Computed values

DFT (PBEsol) predicts that CaSnZr2O6 (P4/mmm) (remark: doubtful) has a mh* (harmonic average over directions) of 1.536 mₑ.

DFT (PBE) gives HfZrGeSiO8 (P-1) a mh* (harmonic average over directions) of 1.713 mₑ.